First-principles data

We ran PBE0-D3(BJ)/SMD//B3LYP-D4 on Ga(OH)<sub>2</sub>(H<sub>2</sub>O)–PH<sub>2</sub> + H2O (aqueous Ga–P cleavage, GaP cluster model) (microsolvated by 2 additional waters, hydrolysis in pure water) (remark: this method missed its lab check; includes the metal's uptake of water; the metal may hold too few waters) and found that its G<sub>rel</sub> of the intermediate (bond retained, no new ligand but H₂O on the metal, T = 25 °C, isolated reactants as zero) is 13.8 kJ mol⁻¹.